DFT results

crystal & system & theory & remark & result \\
\hline
HfO$_{2}$(-111) (monoclinic, clean surface) & ordered monolayer of the amine C10H6F17N (R-NH2 → RNH2*, R = 1H,1H,2H,2H-perfluorodecyl), coverage 3.44 molecules nm⁻², 3 per surface cell & optB88-vdW on rev-vdW-DF2 geometries & this kind of calculation missed its lab check; such changes were mostly too negative & change in work function on coating (the step in the vacuum level, with no band bending) -1.28 eV \\
(111) face of bare copper & ordered monolayer of the thiol C11H24S (R-SH → RS* + ½ H2, R = undecyl), coverage 5.21 molecules nm⁻², 2 per surface cell & BEEF-vdW on rev-vdW-DF2 geometries & this kind of calculation missed its lab check; without the metal adatoms that real thiolates bind; such changes were mostly too negative & change in work function on coating -1.29 eV \\
bare α-Al2O3(0001) & ordered monolayer of the phosphonic acid C11H25O3P (R-PO(OH)2 → RPO3H* + H*, R = undecyl, H* on a surface anion), 2.56 molecules per nm², 1 per cell & r2SCAN+rVV10 on rev-vdW-DF2 geometries & this kind of calculation missed its lab check; such changes were mostly too negative; protons moved, so the layer isn't quite the equation's product; includes a rearrangement of the surface & change in work function on coating (the step in the vacuum level, with no band bending) -0.28 eV \\
(110) face of bare molybdenum & ordered monolayer of the phosphonic acid C11H23O3P (R-PO(OH)2 → RPO3H* + ½ H2, R = undec-10-enyl), coverage 4.09 molecules nm⁻², 2 per surface cell & BEEF-vdW on rev-vdW-DF2 geometries & this kind of calculation missed its lab check; such changes were mostly too negative & change in work function on coating -2.12 eV \\
bare rutile TiO2(110) & ordered monolayer of the phosphonic acid C12H27O3P (R-PO(OH)2 → RPO3H* + H*, R = dodecyl, H* on a surface anion), coverage 5.23 molecules nm⁻², 2 per surface cell & rev-vdW-DF2 & this kind of calculation missed its lab check; sensitive to the slab's thickness; such changes were mostly too negative; not every molecule is bonded to the surface; protons moved, so the layer isn't quite the equation's product & change in work function on coating (the step in the vacuum level, with no band bending) -1.60 eV \\
adsorbate-free Cu$_{2}$O(111) & ordered monolayer of the alcohol C12H26O (R-OH → RO* + H*, R = dodecyl, H* on a surface anion), coverage 4.84 molecules nm⁻², 3 per surface cell & rev-vdW-DF2 & this kind of calculation missed its lab check; such changes were mostly too negative; a non-stoichiometric surface may be more stable; not every molecule is bonded to the surface; protons moved, so the layer isn't quite the equation's product; includes a rearrangement of the surface & change in work function on coating (the step in the vacuum level, with no band bending) -1.60 eV \\
(0001) face of bare ruthenium & ordered monolayer of the thiol C2H6S (R-SH → RS* + ½ H2, R = ethyl), coverage 4.54 molecules nm⁻², 2 per surface cell & optB88-vdW on rev-vdW-DF2 geometries & this kind of calculation missed its lab check; such changes were mostly too negative; noisy by about 0.05 eV & change in work function on coating -2.33 eV \\
(110) face of bare tungsten & ordered monolayer of the alcohol C12H26O (R-OH → RO* + ½ H2, R = dodecyl), coverage 4.04 molecules nm⁻², 2 per surface cell & optB88-vdW on rev-vdW-DF2 geometries & this kind of calculation missed its lab check; such changes were mostly too negative; noisy by about 0.05 eV & change in work function on coating -2.28 eV \\
β-Si3N4(0001) with 6.0 OH and 6.0 NH per nm² & ordered monolayer of the silanetriol C11H26O4Si (O-H* + R-Si(OH)3 → O-Si(OH)2R* + H2O, R = 11-hydroxyundecyl), 4 molecules per nm², 2 per cell & rev-vdW-DF2 & this kind of calculation missed its lab check; such changes were mostly too negative; the silanes aren't cross-linked & change in work function on coating (the step in the vacuum level, with no band bending) -1.02 eV \\
ZrO$_{2}$(-111) (monoclinic, clean surface) & ordered monolayer of the phosphonic acid C8H19O3P (R-PO(OH)2 → RPO3H* + H*, R = octyl, H* on a surface anion), coverage 4.51 molecules nm⁻², 2 per surface cell & BEEF-vdW on rev-vdW-DF2 geometries & this kind of calculation missed its lab check; such changes were mostly too negative; a proton has passed between the heads, so the equation gives their average form & change in work function on coating (the step in the vacuum level, with no band bending) -1.06 eV \\
bare Co(0001) & ordered monolayer of the thiol C11H24OS (R-SH → RS* + ½ H2, R = 11-hydroxyundecyl), 4.76 molecules per nm², 1 per cell & optB88-vdW on rev-vdW-DF2 geometries & this kind of calculation missed its lab check; such changes were mostly too negative; noisy by about 0.05 eV & change in work function on coating -2.53 eV \\
adsorbate-free TiN(100) & ordered monolayer of the thiol C12H10S (R-SH → RS* + ½ H2, R = biphenyl-4-yl), coverage 3.74 molecules nm⁻², 1 per surface cell & optB88-vdW on rev-vdW-DF2 geometries & this kind of calculation missed its lab check; such changes were mostly too negative; noisy by about 0.05 eV & change in work function on coating 0.86 eV \\